Simulation summary

1. La$_{3}$RuGa [Pnma]: r2SCAN meta-GGA N_5d(E$_{F}$) of La in states/(eV·La atom) 0.60, N_4f(E$_{F}$) of La in states/(eV·La atom) 0.067, N_4d(E$_{F}$) of Ru in states/(eV·Ru atom) 0.31, N_4s(E$_{F}$) of Ga in states/(eV·Ga atom) 0.019, N_4p(E$_{F}$) of Ga in states/(eV·Ga atom) 0.32
2. PbY6O12 [P-1]: r2SCAN meta-GGA μ_0M_s 0.044 T